Computed values

[r2SCAN+rVV10] bare W(110), reaction HfCl4 → HfCl3* + Cl* at a full inhibitor layer of trimethoxy(propyl)silane (bound by Si(nPr)(OMe)3 → SiC5H13O2* + CH2O* + ½ H2; 2.0 per nm²), 1.48 nm² cell (remark: the inhibitors move aside, over an unknown barrier): net Bader charge of the reacting W atom at the TS = 0.30 e, net Bader charge of the reacting Hf atom at the TS = 2.48 e, net Bader charge of the reacting Cl atom at the TS = -0.64 e